Computed values

crystal & symmetry & case & functional & result \\
\hline
NiAuSn6 & R-3 & (11-20) surface, 12.7 Å film & HSE & N(E) within ~0.2 eV of EF 0.375 states/eV per atom \\
Cu-Au-Sn compound CuAuSn & F-43m & - & r2SCAN+SOC & N(E) within ~0.2 eV of EF 0.330 states/eV per atom; average band velocity magnitude at EF 12.37 10⁵ m/s \\
Zr-Au-Ga compound ZrAuGa & P6_3mc & (11-20) facet, 6.5 Å thick film & optPBE-vdW & N(E) within ~0.2 eV of EF 0.970 states/eV per atom \\
Ti3IrRh2 & P4/mmm & (101) surface, 8.4 Å film & r2SCAN+D3(BJ) & N(E) within ~0.2 eV of EF 0.602 states/eV per atom \\
V-Zn-Ga compound VZnGa2 & - & (100)-oriented film, approximately 9 Å thick, with Mo on the outermost V sites & GGA-PBEsol & N(E) within ~0.2 eV of EF 0.628 states/eV per atom; degree of spin polarisation around EF 5.00 %; highest spin magnetic moment among all atomic sites 0.430 μ_B \\
La-Y-Bi compound LaYBi & P4/nmm & - & LDA & N(E) within ~0.2 eV of EF 1.010 states/eV per atom \\
PdNi5 & P-62m & - & LDA & N(E) within ~0.2 eV of EF 1.971 states/eV per atom; degree of spin polarisation around EF -83.39 %; highest spin magnetic moment among all atomic sites 0.667 μ_B \\
platinum nickel silver oxide (PtNi2Ag3O6) & C2/m & (0 1 0) facet, 4.5 Å thick film & GGA-PBEsol & N(E) within ~0.2 eV of EF 0.422 states/eV per atom; degree of spin polarisation around EF 18.37 %; highest spin magnetic moment among all atomic sites 0.958 μ_B \\